Task: estimate the harmonic transition-state theory on r²SCAN+rVV10//rev-vdW-DF2 result for the reaction Mo(cyclo[CCHCHCHCH])(Cp)* → Mo(Cp)* + cyclo[CCHCHCHCH]* on Mo(111) (remark: the same calculation in rev-vdW-DF2 missed its lab check on barriers).
Answer: 200 °C forward rate constant, log10(k/s⁻¹) 5.6, 300 °C forward rate constant, log10(k/s⁻¹) 7.0, 400 °C forward rate constant, log10(k/s⁻¹) 7.9 and log10 of the reverse rate constant in s⁻¹ at 300 °C, per site at unit coverages 1.8

Task: estimate the harmonic transition-state theory on RPBE//rev-vdW-DF2 result for the surface reaction Al(CH$_{3}$CH(CH$_{2}$)CH$_{3}$)3(ads) + Ta(CH$_{3}$)$_{3}$Cl$_{2}$(ads) → Al(CH$_{3}$CH(CH$_{2}$)CH$_{3}$)3Cl(ads) + Ta(CH$_{3}$)$_{3}$Cl(ads) on Al-terminated Al$_{3}$Ta(110) (remark: an adsorbed state has a lower form, perhaps behind a barrier; a lower minimum lies just before the saddle).
Answer: log10 of the forward rate coefficient in s⁻¹ per surface site at 200 °C, for unit coverages of the reactants 5.3, log10 of the forward rate coefficient in s⁻¹ per surface site at 300 °C, for unit coverages of the reactants 6.2 and log10 of the forward rate coefficient in s⁻¹ per surface site at 400 °C, for unit coverages of the reactants 6.8

Q: What does r²SCAN ΔSCF give for a C-for-O substitution next to a F-for-O substitution in monoclinic hafnium(IV) oxide (charge -1, on the O site with 4 Hf at 2.14 to 2.25 Å and the O site with 3 Hf at 2.04 to 2.14 Å, atom: Hf with 5 O at 2.06 to 2.26 Å, 1 C at 2.11 Å and 1 F at 2.34 Å, 2.1 Å from the defect) (remark: such values missed their lab check, which had only other elements; the frozen core may make Hf's shifts 10 to 20% too large)?
A: The change in hafnium 4f binding energy from its perfect-crystal value is -1.05 eV, the initial-state Hf 4f binding-energy shift with respect to the pristine crystal is -0.74 eV and the final-state term of the Hf 4f CLS (referenced to the defect-free bulk) is -0.31 eV.

Task: estimate the PBEsol ΔSCF on r²SCAN+rVV10 geometries result for a surface Ni atom (bonded to 4 Si, and to 2 C of the adsorbate; 0.3 Å above the adsorbate-free surface's top heavy atom) beside intact adsorbed thiophene on bare NiSi(010), in the setting Pnma, whose b is the shortest axis (coverage 0.89 per nm²) (remark: its lab check passed, but had no case like this; the thin slab distorts; the surface is metastable, as it has a lower form).
Answer: binding energy offset of the nickel 2p3/2 photoemission peak from the substrate's own peak -0.48 eV